The reaction Ru(tmm)(CO)3 → RuC7H6O3* (in which the surface's O-H bond parts; Ru(tmm)(CO)3 = tricarbonyl(trimethylenemethane)ruthenium) at a full inhibitor layer of (dimethylamino)trimethylsilane (bound by SiMe3(NMe2) + H* → SiC3H9* + C2H7N; 3.1 per nm²) on OH-terminated monoclinic HfO$_{2}$($\bar{1}$11) (2.3 terminal and 2.3 bridging OH nm⁻²) (slab cell with a surface area of 1.31 nm²) was studied in HSE06-D3(BJ)//r2SCAN+rVV10 (remark: not checked against measurements; a higher saddle may lie on the way), where its transition-state energy (relative to the separated reactants) equals 3.05 eV, its activation barrier (from the adsorbed state) equals 3.52 eV and its shift of the transition-state energy by the inhibitor (inhibited less uninhibited surface, each at its best site) equals 3.22 eV.

Within rev-vdW-DF2//r2SCAN+rVV10, the reaction RuCpEt(CO)2 → Ru(C5H5)Et(CO)* + CO* (RuCpEt(CO)2 = dicarbonyl(cyclopentadienyl)(ethyl)ruthenium) at a full inhibitor layer of bis(dimethylamino)dimethylsilane (bound by SiMe2(NMe2)2 → SiC4H12N* + C2H6N*; 1.1 per nm²) on bare TiN(100) surface (slab cell with a surface area of 1.78 nm²) (remark: not checked against measurements; from a constrained structure, not a true saddle) is found to have a transition-state energy (relative to the separated reactants) of 0.80 eV and a shift of the transition-state energy by the inhibitor (inhibited less uninhibited surface, each at its best site) of 0.99 eV.

The reaction [C5H14NSi]* + RuCpEt(CO)2 → Et* + [C5H14NSi]Ru(C5H5)(CO)2* (RuCpEt(CO)2 = dicarbonyl(cyclopentadienyl)(ethyl)ruthenium) at a full inhibitor layer of (dimethylamino)trimethylsilane (bound by SiMe3(NMe2) → SiC5H14N* + ½ H2; 1.9 per nm²) on clean ruthenium (0001) surface (at a gas pressure of 10 Pa, in a 1.57 nm² simulation cell) was studied in transition-state theory on optB88-vdW//r2SCAN+rVV10 (remark: not checked against measurements; from a constrained structure, not a true saddle; the final products' energy is unknown; with estimated vibrations), where its log10 of the net rate per site in s⁻¹, ignoring competing reactions (150 °C) equals -32.7, its log10 of the net rate per site in s⁻¹, ignoring competing reactions (250 °C) equals -27.0 and its log10 of the net rate per site in s⁻¹, ignoring competing reactions (350 °C) equals -23.1.

The reaction Hf(OiPr)4 → Hf(OiPr)3* + OiPr* (Hf(OiPr)4 = tetraisopropoxohafnium) at a full inhibitor layer of acetic acid (bound by AcOH → C2H3O2* + ½ H2; 6.7 per nm²) on clean copper (111) surface (at a gas pressure of 10 Pa, in a 1.48 nm² simulation cell) was studied in transition-state theory on rev-vdW-DF2//r2SCAN+rVV10 (remark: not checked against measurements; a higher saddle may lie on the way; a product has no bond to the surface, and might desorb; a surface atom is drawn up, over an unknown barrier; from a constrained structure, not a true saddle; the inhibitors move aside, over an unknown barrier; the product can fall back, so it assumes a further step that takes 1 s; with estimated vibrations), where its log10 of the net rate per site in s⁻¹, ignoring competing reactions (150 °C) equals -26.4, its log10 of the net rate per site in s⁻¹, ignoring competing reactions (250 °C) equals -22.3 and its log10 of the net rate per site in s⁻¹, ignoring competing reactions (350 °C) equals -20.7.

The reaction O-H* + Ru(tmm)(CO)3 → O-Ru(CO)3(tmm·H)* (Ru(tmm)(CO)3 = tricarbonyl(trimethylenemethane)ruthenium) at a full inhibitor layer of 1,3-diisopropylimidazol-2-ylidene (bound by IiPr + H* → C9H17N2*; 0.7 per nm²) on methylated amorphous SiO$_{2}$ with 2.8 Si-CH$_{3}$/nm² and 1.4 OH/nm² (model of SiOCH) (slab cell with a surface area of 1.45 nm²) was studied in optB88-vdW//r2SCAN+rVV10 (remark: not checked against measurements; one patch of a glass that a learned potential made; the slab may have a lower form), where its transition-state energy (relative to the separated reactants) equals 1.87 eV, its activation barrier (from the adsorbed state) equals 2.63 eV, its shift of the transition-state energy by the inhibitor (inhibited less uninhibited surface, each at its best site) equals 1.65 eV and its reaction energy (from the separated reactants to the adsorbed products) equals 0.84 eV.

The reaction C4H7O* → C3H7* + CO* at a full inhibitor layer of butanoic acid (bound by nPrCOOH → C4H7O* + O* + ½ H2; 4.0 per nm²) on clean tungsten (110) surface (slab cell with a surface area of 1.48 nm²) was studied in transition-state theory on r2SCAN+rVV10 (remark: this method missed its lab check on layers' densities and losses; the products may lie far above their lowest places; with estimated vibrations), where its log10 of the reverse rate constant in s⁻¹ (250 °C) equals 11.9.